compound, symmetry, functional, net magnetization [μB per atom]
Zr4Ba4RbN8F, P4/nmm, r2SCAN meta-GGA, 0.0